Computed values

At the r²SCAN level, cubic SiC (space group #216) (in hydrostatic tension) shows a shortest Si–C bond length at peak stress among bonds present in the unstrained crystal of 2.19 angstrom and a length of the longest original Si–C bond at the stress maximum of 2.19 angstrom.